formula & symmetry & system & theory & result \\
\hline
ordered ZnS0.6Te0.4 & R3m & phosphorus-on-sulfur substitution (site 3 of 3), substituted fraction x = 1/12 & hybrid DFT (HSE06) & theoretical maximum gap around the Fermi energy 1.441 eV; theoretical energy separation between the highest filled and lowest empty states 0.000 eV \\
IrNi3B2 & - & (100)-oriented film, parent-cubic {111} orientation, with a thickness of about 11 Å & DFT-PBEsol & work function φ 5.21 eV \\